SiH₄ on Co/Si-terminated CoSi(100) in the presence of preadsorbed CH₂CHCH₂ (3.4 × 10¹⁴ cm⁻²), slab cell with a surface area of 1.17 nm² by rev-vdW-DF2 (remark: the layer rearranges into a higher form than its reference, and a lower one may exist; it may split as it lands) → Bader charge on the adsorbate (net) -0.12 e, work function change upon adsorption, ΔΦ 0.17 eV, highest-frequency harmonic mode of the adsorbate 2108 cm^-1
Ir(C2H4)Cp adsorbed on Ir(211) precovered with 4.4 CO per nm², slab cell with a surface area of 1.82 nm² by rev-vdW-DF2 → Bader charge on the adsorbate (net) 0.00 e, work function change upon adsorption, ΔΦ -0.66 eV, highest-frequency harmonic mode of the adsorbate 3133 cm^-1
CF2 adsorbed on fluorinated α-Al2O3(1-102), with 8.2 terminal F and 8.2 bridging F per nm², coverage 0.82 per nm², intact by r2SCAN+rVV10 (remark: the surface is metastable, as it has a lower form; a bond of the surface opens) → Bader charge on the adsorbate (net, positive for electron loss) 0.02 e, ΔE_vac on adsorption -1.70 eV
MoF5 adsorbed on Si-terminated Mo3Si(110) precovered with 5.9 CH3 per nm², 1.35 nm² cell by rev-vdW-DF2 (remark: the layer rearranges into a higher form than its reference, and a lower one may exist) → Bader charge on the adsorbate (net) -1.90 e, work function change upon adsorption, ΔΦ 0.64 eV, highest-frequency harmonic mode of the adsorbate 586 cm^-1
Al(CH3)Cp adsorbed on Al-terminated D023-ZrAl3(110) by rev-vdW-DF2 (remark: some starts fell apart, so it may be short-lived) → Bader charge on the adsorbate (net) -0.44 e, ΔΦ_ads at an area of 1.47 nm² per adsorbate -0.28 eV, highest-frequency harmonic mode of the adsorbate 3140 cm^-1
TiBr4 adsorbed on Al-terminated γ-TiAl(110) precovered with 17.5 Al per nm², slab cell with a surface area of 1.37 nm² by rev-vdW-DF2 → Bader charge on the adsorbate (net) -1.67 e, work function change upon adsorption, ΔΦ 0.06 eV, highest-frequency harmonic mode of the adsorbate 231 cm^-1
CH₃-precovered Ru(0001) (5.9 CH₃ per nm²) with adsorbed CH₃O, slab cell with a surface area of 1.02 nm² by rev-vdW-DF2 → Bader charge on the adsorbate (net) -0.53 e, work function change upon adsorption, ΔΦ 0.10 eV, highest-frequency harmonic mode of the adsorbate 2962 cm^-1
Mo(CH2CHCH2)Cp(CO)2 adsorbed on Mo(110) precovered with 9.1 CO per nm², slab cell with a surface area of 1.75 nm² by rev-vdW-DF2 → Bader charge on the adsorbate (net) -1.99 e, work function change upon adsorption, ΔΦ -0.89 eV, highest-frequency harmonic mode of the adsorbate 3174 cm^-1